First-principles data

Task: estimate the DFT-r2SCAN result for the (11-20) surface of Pb₄SnS₂Se₃ (R-3m) (thickness t = 4.2 Å).
Answer: EA 3.12 eV

Q: What does PBEsol+DMFT give for Be substituting for Ni in wolframite-type NiMoO4 (P2/c) (1 in 4) (remark: not the ground state)?
A: The maximum long-time d-shell magnetic moment in the paramagnetic phase is 1.827 μ_B and the largest instantaneous d-shell moment m_inst is 1.882 μ_B.

Q: What does SOGGA give for neutral Vac_Ru in intermetallic Sc₃Ru₂IrAl₃ (P-62m) (27-atom simulation cell)?
A: The D(E) averaged from about 0.4 eV below to about 0.4 eV above E_F is 0.653 states/eV per atom.

Q: What does DFT (LDA) give for a slab cut parallel to the (100) plane of calcium cobalt silicide (CaCo₂Si₂) (t ≈ 10 Å, outermost Co atoms replaced with Pd)?
A: The D(E) averaged from about 0.2 eV below to about 0.2 eV above E_F is 0.628 states/eV per atom.

Q: What does TASK give for Gd2BiO2 (I4/mmm)?
A: The D(E) averaged from about 0.4 eV below to about 0.4 eV above E_F is 0.115 states/eV per atom, the spin polarization around the Fermi energy is -1.91 % and the maximum atom-resolved spin moment is 6.750 μ_B.

Q: What does DFT-HSE06 give for BaSrCu2Si2 (P-3m1)?
A: The D(E) averaged from about 0.2 eV below to about 0.2 eV above E_F is 0.515 states/eV per atom.

Task: estimate the DFT-PBEsol result for Zn substituting for Co (site 1 of 3) in TiRu2IrCo4 (C2/m) (1 in 16).
Answer: D(E) averaged from about 0.4 eV below to about 0.4 eV above E_F 1.266 states/eV per atom, spin polarization around the Fermi energy -2.15 %, M_tot per cell 3.601 μ_B and maximum atom-resolved spin moment 0.443 μ_B

Q: What does DFT (LDA) give for Lu_Te (3-fold site) in rhombohedral arsenic tritelluride (on 1 of 21 sublattice sites) (remark: doubtful: it includes the strain energy of another functional's geometry)?
A: The substitution energy is -0.75 eV.

Q: What does PET-OMAD-S (machine-learned potential) give for Sr3Tl6AsP5 (Cm)?
A: The VRH shear modulus G is 26.00 GPa, the modulus of elasticity (Hill average) is 65.21 GPa, the maximum phonon frequency at Γ (simulation cell) is 267.1 1/cm, the enthalpy of mixing ΔH_mix from the R-3m end members SrTl₂As₂ and SrTl₂P₂ is 0.895 meV atom⁻¹, the Poisson's ratio ν_H in the Hill approximation is 0.254 and the polycrystalline longitudinal sound velocity is 3.377 km s⁻¹.

Task: estimate the HISS result for the (010) surface of thallium cadmium bromide (TlCdBr₃) (Pnma) (thickness t = 8.2 Å) (remark: doubtful: a label or description may not fit the structure that was computed).
Answer: computed lowest direct bandgap 4.963 eV

Task: estimate the DFT-PBEsol result for a neutral Ir vacancy in Y2IrNi (Fm-3m) (32-atom cell, from the pure elements).
Answer: E_form 1.72 eV

Task: estimate the SevenNet-0 (machine-learned potential) result for a neutral Hf vacancy (site 2 of 3) in Hf3Zr3CN5 (Pmm2) (24-atom cell, from the pure elements).
Answer: E_form 4.06 eV